Simulation summary

When TaSi3Ge4 (Amm2) is calculated with DFT-PBE, the ΔE_f is 0.39 eV/atom.